Computed values

According to r2SCAN+D3(BJ), TaPt₄S₇Se₃ (P3m1, trigonal) (+6.75% shear strain between [1-100] and [0001]) has an average nearest-neighbor distance ⟨d_NN⟩ of 2.431 Å, a shortest Se nearest-neighbour distance of 2.472 Å and a first-shell Se bond distance (max.) of 2.615 Å.
According to revTPSS, GeSi11 (P31m) (remark: doubtful: it includes the strain energy of another functional's geometry) has a ΔE_f of 0.01 eV per atom.
At the r2SCAN level, Ca2AuCu4As3 (P-4m2) (+2.4% biaxial strain in the (001) plane) shows a volume per atom of 18.1 Å3/atom.
At the r2SCAN level, Pd6Se (R-3m) (+2% uniaxial strain along [1-100], other dimensions held) shows a computed electronic band gap of 0.00 eV.
At the r2SCAN level, K₂I₃BrF₂ (I4mm, tetragonal) shows a ΔE_f of -1.52 eV per atom.
At the r2SCAN+rVV10 level, C₁₄H₂₄N₂NiO₁₅P₄ (C2/c, monoclinic) (at 1.5 GPa) shows a first-shell N bond distance (max.) of 1.347 Å and a ΔV/V of -5.550 %.
According to r2SCAN, intermetallic HfTiIr₄Zn₂ (P4/mmm, tetragonal) (P4/mmm order with 100% unlike pairs) has a D(E) averaged from about 0.4 eV below to about 0.4 eV above E_F of 0.212 states/eV per atom.
At the MACE-MPA-0 (machine-learned potential) level, cadmium nitride (Cd₃N₂) (C2/m, monoclinic) shows a volume per atom of 15.6 Å3/atom.